Calculated properties

amorphous ternary oxide containing indium and zinc in a mole ratio of 5 to 1, 12 Zn atoms, sample 7, generated by quenching, no defect introduced by r²SCAN (remark: not checked against measurements; a learned potential made the glass) => Zn 1s XPS binding energy shift from the all-Zn average (initial-state approximation, mean of the 8 sites coordinated to 4 O) 0.09 eV, Zn 1s XPS binding energy shift from the all-Zn average (initial-state approximation, mean of the 4 sites coordinated to 5 O) -0.17 eV